DFT-r2SCAN run on intermetallic Rh₂IrAl (I4/mmm) finished: wavelength (dip in reflectance) = 460 nm, reflectance (dip in reflectance) = 59 %
DFT-r2SCAN run on molybdenum silicide (MoSi) (Pnma) finished: wavelength (dip in reflectance) = 440 nm, reflectance (dip in reflectance) = 45 %
DFT-r2SCAN run on MoRu3 (Pmmn) finished: wavelength (dip in reflectance) = 570 nm, reflectance (dip in reflectance) = 64 %
DFT-r2SCAN run on intermetallic Y₂Pd₂In (Immm) finished: wavelength (dip in reflectance) = 400 nm, reflectance (dip in reflectance) = 34 %
DFT-r2SCAN run on intermetallic MnCo₂ (Cmmm) finished: wavelength (dip in reflectance) = 510 nm, reflectance (dip in reflectance) = 49 %
DFT-r2SCAN run on scandium hafnium arsenide (ScHf₂As₃) (C2/m) finished: wavelength (dip in reflectance) = 580 nm, reflectance (dip in reflectance) = 36 %
r2SCAN+rVV10 run on Sr₂SbAs₂ (P4/mbm) finished: wavelength (dip in reflectance) = 630 nm, reflectance (dip in reflectance) = 44 %
r2SCAN+rVV10 run on calcium lanthanum gold antimonide (CaLaAu₂Sb₂) (P6₃/mmc) finished: wavelength (dip in reflectance) = 590 nm, reflectance (dip in reflectance) = 36 %
r2SCAN+rVV10 run on lanthanum yttrium phosphide (La₄YP₅) (I4/m) finished: wavelength (dip in reflectance) = 480 nm, reflectance (dip in reflectance) = 30 %
DFT-r2SCAN run on scandium hafnium carbide (Sc₂HfC₂) (R-3m) finished: wavelength (dip in reflectance) = 560 nm, reflectance (dip in reflectance) = 35 %
r2SCAN+rVV10 run on calcium lanthanum nitride (CaLa₂N) (R-3m) finished: wavelength (dip in reflectance) = 400 nm, reflectance (dip in reflectance) = 18 %
DFT-r2SCAN run on ordered WMnFeGa₀.₅Al₀.₅ (P-4m2) finished: wavelength (dip in reflectance) = 460 nm, reflectance (dip in reflectance) = 50 %
DFT-r2SCAN run on barium silicide (Ba₃Si₄) (Immm) finished: wavelength (dip in reflectance) = 640 nm, reflectance (dip in reflectance) = 31 %
DFT-r2SCAN run on calcium gallium germanide (Ca₂Ga₂Ge) (C2/m) finished: wavelength (dip in reflectance) = 700 nm, reflectance (dip in reflectance) = 51 %
DFT-r2SCAN run on intermetallic SrZn₃In (I4mm) finished: wavelength (dip in reflectance) = 420 nm, reflectance (dip in reflectance) = 46 %
DFT-r2SCAN run on intermetallic Hf₃Rh₂Cu (P4/mmm) finished: wavelength (dip in reflectance) = 410 nm, reflectance (dip in reflectance) = 29 %